Relaxed structures from a DFT study of gaseous Co(NH2)(iPr-amd); name: amido(N,N'-diisopropylacetamidinato)cobalt

They can include metastable forms and fragments. An ion may have rearranged or come apart. Learned potentials proposed many of the starting structures.

The neutral form of Co(NH2)(iPr-amd) (8 C, 1 Co, 19 H and 3 N atoms, quartet), relaxed in ωB97X-D3(BJ):
31
pbc="F F F"
Co 1.367 -1.11 -0.322
N 2.647 -2.323 0.166
H 2.87 -2.604 1.11
H 3.288 -2.786 -0.464
C 0.738 -0.773 3.265
C -0.406 -0.281 2.381
C -1.64 -1.178 2.523
N 0.063 -0.25 1.009
C -0.47 0.456 0.029
C -1.62 1.42 0.175
N 0.125 0.197 -1.14
C -0.187 0.873 -2.386
C 0.654 2.144 -2.551
C 0.05 -0.096 -3.544
H 0.443 -0.792 4.326
H 1.028 -1.794 2.967
H 1.62 -0.125 3.155
H -0.674 0.741 2.713
H -2.474 -0.811 1.904
H -1.398 -2.2 2.193
H -1.984 -1.221 3.57
H -1.386 2.379 -0.309
H -2.513 1.008 -0.32
H -1.863 1.606 1.228
H -1.256 1.158 -2.4
H 0.418 2.663 -3.495
H 1.726 1.886 -2.556
H 0.484 2.846 -1.72
H 1.106 -0.414 -3.56
H -0.575 -0.995 -3.433
H -0.179 0.374 -4.513

The cation of Co(NH2)(iPr-amd) (8 C, 1 Co, 19 H and 3 N atoms, charge +1, quintet), relaxed in ωB97X-D3(BJ):
31
pbc="F F F"
Co 1.188 -1.359 0.121
N 1.718 -3.072 0.148
H 2.493 -3.448 -0.387
H 1.414 -3.776 0.809
C -2.36 -2.486 0.242
C -2.117 -1.118 -0.39
C -2.192 -1.168 -1.924
N -0.779 -0.678 -0.035
C -0.443 0.588 0.241
C -1.397 1.741 0.288
N 0.878 0.628 0.446
C 1.641 1.837 0.733
C 2.897 1.445 1.504
C 1.963 2.533 -0.597
H -3.362 -2.85 -0.027
H -1.615 -3.212 -0.12
H -2.298 -2.434 1.34
H -2.858 -0.392 -0.016
H -2.015 -0.18 -2.375
H -1.449 -1.876 -2.321
H -3.193 -1.509 -2.226
H -0.891 2.683 0.528
H -1.898 1.852 -0.686
H -2.174 1.556 1.044
H 1.023 2.508 1.352
H 3.486 2.34 1.751
H 3.533 0.779 0.897
H 2.645 0.932 2.444
H 2.559 1.872 -1.245
H 1.05 2.824 -1.138
H 2.55 3.442 -0.4

The anion of Co(NH2)(iPr-amd) (8 C, 1 Co, 19 H and 3 N atoms, charge -1, triplet), relaxed in ωB97X-D3(BJ):
31
pbc="F F F"
Co 1.625 -1.221 -0.74
N 2.98 -2.507 -0.493
H 3.461 -2.556 0.399
H 3.667 -2.71 -1.21
C 0.491 -0.56 3.506
C -0.569 -0.185 2.466
C -1.795 -1.102 2.597
N 0.028 -0.292 1.157
C -0.424 0.343 0.11
C -1.579 1.341 0.16
N 0.167 0.065 -1.067
C -0.151 0.798 -2.275
C 0.756 2.029 -2.435
C -0.007 -0.127 -3.485
H 0.094 -0.499 4.536
H 0.846 -1.587 3.318
H 1.361 0.109 3.417
H -0.897 0.852 2.703
H -2.584 -0.809 1.885
H -1.501 -2.138 2.359
H -2.221 -1.078 3.617
H -1.293 2.302 -0.293
H -2.441 0.953 -0.407
H -1.91 1.534 1.188
H -1.201 1.151 -2.266
H 0.536 2.587 -3.364
H 1.808 1.699 -2.456
H 0.643 2.715 -1.58
H 1.024 -0.515 -3.535
H -0.678 -0.994 -3.385
H -0.238 0.402 -4.428
